| compound | symmetry | system | method | remark | principal ¹¹B hyperfine coupling constant of smallest magnitude [MHz] | middle ¹¹B hyperfine tensor eigenvalue (ordered by magnitude) [MHz] | ¹¹B hyperfine tensor eigenvalue of largest magnitude [MHz] | core spin-polarisation contribution to the ¹¹B Fermi contact term [MHz] |
|---|---|---|---|---|---|---|---|---|
| cubic boron nitride | No. 216 | Mn_B center, charge 0, spin 2, about D2d symmetry, nucleus: B with 4 N at 1.56 Å, 3.62 Å from the atom with the most spin, mean of 6 alike | HSE | the ground state is unsure; in a test radical the isotropic part was over 25% off the all-electron value | -0.53 | -0.54 | 1.12 | 0.00 |
| wurtzite AlN | P63mc | B on Al's site next to B on Al's site, charge -1, spin 1/2, about C1 symmetry, nucleus: B with 4 N at 1.52 to 1.72 Å, part of the defect, 3.79 Å from the atom with the most spin | HSE | this charge is never the stable one; in a test radical the isotropic part was over 25% off the all-electron value | -0.40 | 0.40 | -0.41 | -0.02 |